Simulation summary

Task: estimate the derived from the RPA on formation and cohesion (on PBEsol's orbitals) result for Sr2CeO4 (Pbam).
Answer: formation energy per O atom by the RPA -5.74 eV

Task: estimate the derived from the RPA on formation and cohesion (on PBEsol's orbitals) result for H-LaBO3 (P21/m).
Answer: formation energy per O atom by the RPA -5.43 eV